First-principles data

r2SCAN+rVV10 predicts that the (100) surface of Mg26BeO27 (space group Fm-3m) has an ionization energy of 5.32 eV.